Simulation summary

amorphous InGaZnO₄ (a-InGaZnO₄), O atom (bonded to 1 In, 1 Ga and 2 Zn; 2.91 Å from the defect) at an O vacancy holding one H (charge +1; as H on metal; the missing O was bonded to 1 Ga and 2 Zn; nearest metals Zn at 1.8 Å, Zn at 2.6 Å, Ga at 3.5 Å, Zn at 3.6 Å and Zn at 3.6 Å)
functional: r2SCAN
remark: such values missed their lab check; a learned potential made the glass; includes a lasting rearrangement of the glass
¹⁷O quadrupolar coupling constant C_Q: -3.12 MHz
quadrupolar asymmetry: 0.36